Compound  Symmetry  System  Method  Remark  Result
orthorhombic VMg2CaF8  Cmmm, #65  T = 300 K  r²SCAN+U  -  phonon thermal conductivity 9.4 W/(m·K); isotopically pure κph 9.4 W/(m·K); phonon thermal conductivity for a grain size of 100 nm 7.6 W/(m·K); lattice thermal diffusivity 3.4 mm²/s; constant-volume volumetric heat capacity ρc_v 2.78 MJ/(m³ K); heat-capacity-weighted anharmonic phonon linewidth as a percentage of frequency 2.1
RuO(PO4)  C2/c  at 600 K  r²SCAN  -  κph ∥ a 6.1 W/(m·K); lattice contribution to the b-axis thermal conductivity 2.2 W/(m·K); lattice part of the thermal conductivity along c 7.1 W/(m·K)
orthorhombic Nb3B4  Immm, #71  T = 600 K  r²SCAN  metallic, and in good metals electrons carry most of the heat; by r2SCAN, their part is 74 W/(m K) at 300 K; the lattice part leaves out scattering by electrons, so may be too high  phonon thermal conductivity 33 W/(m·K); isotopically pure κph 34 W/(m·K); phonon thermal conductivity for a grain size of 100 nm 20 W/(m·K); lattice thermal diffusivity 9.1 mm²/s; constant-volume volumetric heat capacity ρc_v 3.58 MJ/(m³ K); heat-capacity-weighted anharmonic phonon linewidth as a percentage of frequency 0.85
orthorhombic SiTe  Cmc21, #36  T = 600 K  r²SCAN+rVV10  -  κph ∥ a 5.8 W/(m·K); lattice contribution to the b-axis thermal conductivity 0.69 W/(m·K); lattice part of the thermal conductivity along c 6.3 W/(m·K)
Ba2MgBi2  Cmc21  at 300 K  r²SCAN+rVV10  -  κph ∥ a 2.1 W/(m·K); lattice contribution to the b-axis thermal conductivity 1.1 W/(m·K); lattice part of the thermal conductivity along c 1.3 W/(m·K)
wurtzite BeSe  -  T = 300 K  r²SCAN  -  κph ∥ a 82 W/(m·K); lattice contribution to the b-axis thermal conductivity 82 W/(m·K); lattice part of the thermal conductivity along c 80 W/(m·K)
rhombohedral AlCdSbS  R3m, #160  T = 600 K  r²SCAN+rVV10  -  phonon thermal conductivity 4.2 W/(m·K); isotopically pure κph 4.2 W/(m·K); phonon thermal conductivity for a grain size of 100 nm 2.5 W/(m·K); lattice thermal diffusivity 2.8 mm²/s; constant-volume volumetric heat capacity ρc_v 1.50 MJ/(m³ K); heat-capacity-weighted anharmonic phonon linewidth as a percentage of frequency 2.9
Fe2WO6  Pbcn  at 600 K  r²SCAN+U  -  phonon thermal conductivity 2.7 W/(m·K); isotopically pure κph 2.7 W/(m·K); phonon thermal conductivity for a grain size of 100 nm 2.4 W/(m·K); lattice thermal diffusivity 0.75 mm²/s; constant-volume volumetric heat capacity ρc_v 3.60 MJ/(m³ K); heat-capacity-weighted anharmonic phonon linewidth as a percentage of frequency 6.0